First-principles data

crystal & symmetry & functional & calculated band-gap energy [eV] & experiment \\
\hline
zinc-blende aluminum monophosphide & F$\bar{4}$3m & revPBE & 1.72 & band gap 2.45 eV (300 K) \\